PET-OMat-S (machine-learned potential) gives tetragonal Mn$_2$CoPt in P4/mmm a shear modulus (Hill average) of 68.16 GPa, a Young's modulus (Hill average) of 180.8 GPa, a Poisson's ratio (Hill average) of 0.326, a longitudinal speed of sound in a polycrystal of 4.863 km/s, a transverse speed of sound in a polycrystal of 2.470 km/s and an elastic Debye temperature of 345.9 K.
EAM (force field) gives Pt in Fm-3m a shear modulus (Hill average) of 62.13 GPa, a Young's modulus (Hill average) of 173.6 GPa, an elastic constant C11 of 341.8 GPa, an elastic constant C12 of 250.0 GPa, an elastic constant C44 of 76.08 GPa and a Poisson's ratio (Hill average) of 0.397. As measured, Pt (Fm-3m) has a shear modulus of 60.9 GPa (fcc, 298 K, annealed), a Young's modulus of 168 GPa (fcc), a C11 of 346.7 GPa (cubic, single crystal), a C12 of 251 GPa (cubic, single crystal, 298 K), a C44 of 76.5 GPa (fcc) and a Poisson's ratio of 0.38 (fcc, commercial purity).
PET-MAD-S 1.6 (machine-learned potential) gives monoclinic Ba$_2$N$_6$BrF in Pm a shear modulus (Hill average) of 15.77 GPa, a Young's modulus (Hill average) of 41.28 GPa, a Poisson's ratio (Hill average) of 0.308, a longitudinal speed of sound in a polycrystal of 3.810 km/s, a transverse speed of sound in a polycrystal of 2.005 km/s and an elastic Debye temperature of 248.6 K.
PET-OMat-S (machine-learned potential) gives tetragonal MnRu$_5$Si$_4$ in P4/mmm (remark: not the ground state) a shear modulus (Hill average) of 109.8 GPa, a Young's modulus (Hill average) of 283.1 GPa, an elastic constant C11 of 433.6 GPa, an elastic constant C12 of 128.2 GPa, an elastic constant C13 of 122.0 GPa and an elastic constant C33 of 404.4 GPa.
MACE-MPA-0 (machine-learned potential) gives tetragonal Hf$_3$PdNi$_2$ in P4/mmm a shear modulus (Hill average) of 36.26 GPa, a Young's modulus (Hill average) of 100.1 GPa, an elastic constant C11 of 177.1 GPa, an elastic constant C12 of 111.9 GPa, an elastic constant C13 of 123.4 GPa and an elastic constant C33 of 182.6 GPa.
PET-MAD-S 1.6 (machine-learned potential) gives ZrSiC2 in Pmc21 a shear modulus (Hill average) of 54.82 GPa, a Young's modulus (Hill average) of 147.9 GPa, a Poisson's ratio (Hill average) of 0.349, a longitudinal speed of sound in a polycrystal of 7.190 km/s, a transverse speed of sound in a polycrystal of 3.466 km/s and an elastic Debye temperature of 492.8 K.
PET-OMat-S (machine-learned potential) predicts that SrPtBr6 in R-3 has a shear modulus (Hill average) of 7.66 GPa, a Young's modulus (Hill average) of 20.10 GPa, an elastic constant C11 of 26.40 GPa, an elastic constant C12 of 9.21 GPa, an elastic constant C13 of 14.33 GPa and an elastic constant C33 of 36.43 GPa.
DFT (LDA) gives trigonal GaAlAsSb in P3m1 a shear modulus (Hill average) of 34.76 GPa, a Young's modulus (Hill average) of 87.81 GPa, an elastic constant C11 of 109.8 GPa, an elastic constant C12 of 40.88 GPa, an elastic constant C13 of 29.24 GPa and an elastic constant C33 of 138.3 GPa.
PET-MAD-S 1.6 (machine-learned potential) predicts that NbCu3 in Fm-3m has a shear modulus (Hill average) of 42.64 GPa, a Young's modulus (Hill average) of 117.7 GPa, an elastic constant C11 of 246.8 GPa, an elastic constant C12 of 92.59 GPa, an elastic constant C13 of 152.8 GPa and an elastic constant C33 of 187.2 GPa.
PET-OMat-S (machine-learned potential) predicts that cubic Cr$_3$Pd in Pm$\bar{3}$n has a shear modulus (Hill average) of 51.99 GPa, a Young's modulus (Hill average) of 134.7 GPa, an elastic constant C11 of 248.8 GPa, an elastic constant C12 of 40.53 GPa, an elastic constant C44 of 31.35 GPa and a Poisson's ratio (Hill average) of 0.296.
SevenNet-l3i5 (machine-learned potential) gives Sr2Pd3ZnGe4 in P-4m2 a shear modulus (Hill average) of 17.27 GPa, a Young's modulus (Hill average) of 48.11 GPa, an elastic constant C11 of 96.21 GPa, an elastic constant C12 of 51.99 GPa, an elastic constant C13 of 72.01 GPa and an elastic constant C33 of 101.1 GPa.
DFT (PBEsol) gives monoclinic AgGa$_2$S$_3$Br in Cm (constrained to the AgGa$_2$S$_3$I lattice) a shear modulus (Hill average) of 16.31 GPa, a Young's modulus (Hill average) of 41.80 GPa, a Poisson's ratio (Hill average) of 0.281, a longitudinal speed of sound in a polycrystal of 3.585 km/s and a transverse speed of sound in a polycrystal of 1.978 km/s.
PET-MAD-S 1.6+D3(BJ) (machine-learned potential) predicts that orthorhombic SiCl$_3$At in Pmn2$_1$ has a shear modulus (Hill average) of 3.45 GPa, a Young's modulus (Hill average) of 8.66 GPa and a Poisson's ratio (Hill average) of 0.256.
SevenNet-0 (machine-learned potential) gives Fe2Co3Mn4 in C2/m a shear modulus (Hill average) of 84.92 GPa, a Young's modulus (Hill average) of 224.1 GPa, a Poisson's ratio (Hill average) of 0.319, a longitudinal speed of sound in a polycrystal of 6.010 km/s, a transverse speed of sound in a polycrystal of 3.096 km/s and an elastic Debye temperature of 470.1 K.
PET-OMat-S (machine-learned potential) predicts that hexagonal MnNi$_7$ in P$\bar{6}$m2 has a shear modulus (Hill average) of 79.52 GPa, a Young's modulus (Hill average) of 207.7 GPa, an elastic constant C11 of 304.7 GPa, an elastic constant C12 of 134.4 GPa, an elastic constant C13 of 99.72 GPa and an elastic constant C33 of 328.3 GPa.
PET-MAD-S 1.6+D3(BJ) (machine-learned potential) gives tetragonal CS$_2$ in P4$_2$/mnm (1.5 GPa) a shear modulus (Hill average) of 6.13 GPa, a Young's modulus (Hill average) of 16.13 GPa, an elastic constant C11 of 17.26 GPa, an elastic constant C12 of 11.92 GPa, an elastic constant C13 of 13.25 GPa and an elastic constant C33 of 22.10 GPa.